DFT results

aqueous [AsO(C2H4NO2)2(OH)2]⁻, trigonal bipyramidal, singlet, ligand bound by 2 amine N; ligand, in any protonation state: glycinate / ωB97M-V/SMD//B3LYP-D4 with no outer waters / partial charge on As from IAO population analysis: 2.04 e / mean intrinsic atomic orbital charge per glycinate ligand: -0.50 e / average net charge per OH⁻ ligand from IAO population analysis: -0.49 e / IAO charge on the oxo ligand: -1.07 e / partial charge on the most positive H atom from intrinsic atomic orbital analysis: 0.380 e